According to r²SCAN+U, rhombohedral Ca₂Fe₃O₂₄P₆Sb (space group R3, No. 146) has a nearest neighbours (P–O) of 1.51 Å, a nearest neighbours (Fe–O) of 1.93 Å, a nearest neighbours (Sb–O) of 1.94 Å and a nearest neighbours (Ca–O) of 2.32 Å.
According to r²SCAN+rVV10, orthorhombic Cs₂Ni₂RhS₄ (space group Fmmm, No. 69) has a spin polarisation of current of -100 %.
According to r²SCAN, orthorhombic Au₆Cs₅Rb (space group Immm, No. 71) has a mean Bader basin volume (Cs) of 35.8 Å³, a mean Bader basin volume (Rb) of 27.9 Å³ and a mean Bader basin volume (Au) of 42.2 Å³.
According to HSE, orthorhombic ordered CaTe₀.₈Se₀.₂ (space group Immm, No. 71) has a calculated band gap of 2.3 eV.
According to r²SCAN, hexagonal BHf₂Sb (space group P6₃/mmc, No. 194) has a plasma frequency of 4.72 eV, a rms Fermi velocity of 6.00 ×10⁵ m/s, a resistivity times mean free path of 14.0 ×10⁻¹⁶ Ω m², a lowest plasma frequency of 4.69 eV, a highest plasma frequency of 4.78 eV and a resistivity times mean free path along best axis of 11.8 ×10⁻¹⁶ Ω m².
According to r²SCAN, cubic Mn₂Np (space group Fd-3m, No. 227) has a colour CIELAB (L*) of 84, a colour CIELAB (a*) of 5, a colour CIELAB (b*) of 9 and a colour CIELAB (C*) of 10.
At the r²SCAN level, rhombohedral GeIr₃Zr₂ (space group R-3m, No. 166) shows an electrons per atom (filled shells, Ge 4p) of 2.9 and a band centre from the Fermi level (filled shells, Ge 4p) of -4.83 eV.
According to r²SCAN, Ti3PdC (space group Cmcm) has a bulk modulus of 168 GPa.
At the r²SCAN level, cubic AgAuZn₄ (space group F-43m, No. 216) shows a plasma frequency of 6.05 eV, a rms Fermi velocity of 11.5 ×10⁵ m/s and a resistivity times mean free path of 15.8 ×10⁻¹⁶ Ω m².
According to HSE, orthorhombic BiO₇Sn₂Y (space group Imma, No. 74) has a calculated least direct gap of 4.18 eV, a calculated band gap with spin-orbit coupling of 3.67 eV and a calculated least direct gap with spin-orbit coupling of 3.67 eV.
At the r²SCAN+rVV10 level, monoclinic BrFTeTl₄ (space group P2₁/m, No. 11) shows a calculated least direct gap with spin-orbit coupling of 1.36 eV.
According to r²SCAN, tetragonal Mg₂PtSrZn (space group I4mm, No. 107) has a quadrupole coupling size (Mg) of 5.20 MHz, a highest NQR line (Mg) of 1.45 MHz, a field gradient Vzz (Zn) of -6.50 ×10²¹ V/m², a field gradient's asymmetry (Zn) of 0.00, a quadrupole coupling size (Zn) of 19.2 MHz and a highest NQR line (Zn) of 5.76 MHz.
As measured, HfN (Fm-3m) has a shear modulus of 141 GPa (isotropic average) and a bulk modulus of 260 GPa. As measured, HfN (NaCl type, Fm-3m) has a Young's modulus of 464 GPa. As measured, HfN (cubic, Fm-3m) has a Poisson's ratio of 0.25 and a density of 13.9 g/cm³. According to r²SCAN, hexagonal hafnium nitride (space group P6₃/mmc, No. 194) has a shear modulus of 171 GPa, a Young's modulus of 426 GPa, a Poisson ratio of 0.24, a density of 13.8 g/cm³, a hydrostatic bulk modulus of 278 GPa and a universal anisotropy index of 0.30.
According to r²SCAN, cubic Ag₆Ca₁₂Ga (space group Im-3, No. 204) has a field gradient Vzz (Ca) of 1.20 ×10²¹ V/m², a field gradient's asymmetry (Ca) of 0.50, a quadrupole coupling size (Ca) of 1.18 MHz, a highest NQR line (Ca) of 0.246 MHz, a field gradient Vzz (Ag) of 7.40 ×10²¹ V/m² and a field gradient's asymmetry (Ag) of 0.37.
According to r²SCAN+rVV10, cubic CaCl₁₂Cs₄Sn₃ (space group Im-3m, No. 229) has an energy above hull of 30 meV/atom, a cohesive energy of 3.51 eV/atom, a density of 3.39 g/cm³ and a formation energy with spin-orbit coupling of -1.931 eV/atom.
At the r²SCAN+rVV10 level, monoclinic C₆H₁₁BrO₂ (space group P2₁/c, No. 14) shows a distance to the next valence band of 0.00 eV.
At the r²SCAN level, tetragonal CuInLa₂ (space group P4/mmm, No. 123) shows a wavelength (dip in reflectance) of 690 nm and a reflectance (dip in reflectance) of 55 %.
According to r²SCAN+rVV10, rhombohedral Br₈CdK₃Na₃ (space group R-3m, No. 166) has a field gradient Vzz (K) of -1.25 ×10²¹ V/m², a field gradient's asymmetry (K) of 0.11, a quadrupole coupling size (K) of 1.82 MHz, a highest NQR line (K) of 0.913 MHz, a field gradient Vzz (Na) of 0.21 ×10²¹ V/m² and a field gradient's asymmetry (Na) of 0.34.
At the r²SCAN level, rhombohedral Al₈Ni₆Zn (space group R-3, No. 148) shows a formation energy of -0.6 eV/atom.
At the r²SCAN+rVV10 level, orthorhombic La₃MgO (space group Pmmm, No. 47) shows a colour CIELAB (L*) of 83, a colour CIELAB (a*) of -2, a colour CIELAB (b*) of 7 and a colour CIELAB (C*) of 7.
According to r²SCAN+rVV10, orthorhombic Bi₂CoY₅ (space group Pnma, No. 62) has a states at the Fermi level per eV per atom of its element (Y 4d) of 0.62, a states at the Fermi level per eV per atom of its element (Co 3d) of 0.17, a states at the Fermi level per eV per atom of its element (Bi 6s) of 0.006 and a states at the Fermi level per eV per atom of its element (Bi 6p) of 0.078.
According to r²SCAN, ZrNi4 (space group Imma) has a mean Bader basin volume (Zr) of 12.2 Å³ and a mean Bader basin volume (Ni) of 12.5 Å³.
At the r²SCAN+rVV10 level, monoclinic Ag₂Cs₂PaTe₄ (space group C2/m, No. 12) shows an energy above hull of 0.0 meV/atom, a cohesive energy of 3.71 eV/atom, a density of 6.38 g/cm³ and a formation energy with spin-orbit coupling of -0.951 eV/atom.
According to r²SCAN, monoclinic yttrium oxytungstate has a bulk modulus of 165 GPa.
At the r²SCAN level, SmFe4P12 (space group Im-3) shows a states at the Fermi level per eV per atom of its element (Sm 5d) of 0.064, a states at the Fermi level per eV per atom of its element (Fe 3d) of 0.72 and a states at the Fermi level per eV per atom of its element (P 3p) of 0.24.
According to r²SCAN + spin-orbit coupling, monoclinic MoO₈V₂ (space group Cm, No. 8) has a r2SCAN gap with the coupling of 1.32 eV.
According to r²SCAN, tetragonal CsLiMnS₂ (space group I-4m2, No. 119) has a net magnetic moment of 0.0 μB/atom.
According to HSE, orthorhombic ordered Cs₀.₇₅Rb₀.₂₅Au (space group Pmmm, No. 47) has a calculated least direct gap of 0.97 eV, a calculated band gap with spin-orbit coupling of 0.80 eV and a calculated least direct gap with spin-orbit coupling of 0.94 eV.
According to r²SCAN+rVV10, orthorhombic zirconium nitride bromide (space group Pmmn, No. 59) has a hole density of states mass of 1.3 m_e, an effective density of valence states at 300 K of 3.7e+19 per cm³ and a distance to the next valence band of 0.50 eV.
At the r²SCAN+rVV10 level, orthorhombic ClCsK₂Te (space group Cmcm, No. 63) shows a nearest neighbours (K–Cl) of 2.98 Å, a nearest neighbours (K–Te) of 3.43 Å and a nearest neighbours (Cs–Cl) of 3.70 Å.
At the r²SCAN level, tetragonal In₄Mg₂Sr (space group I4/mmm, No. 139) shows an interband ε2 (3 eV) of 11 and an interband ε2 (5 eV) of 2.3.
According to HSE, cubic double perovskite Cl₆Cs₂InK has a calculated band gap of 5.2 eV.